Compound  Case  Method  Spin density integrated over the atom's Voronoi cell [electrons]
4H-carborundum  vacancy-C pair (Vac_Si–C_Si), 4H polytype, charge -2, spin 1, on the hexagonal site of Si and the quasi-cubic site of Si, about C1 symmetry, nucleus: C with 4 C at 1.57 to 1.69 Å, part of the defect, 1.57 Å from the atom with the most spin  r2SCAN on HSE06 geometries  -0.017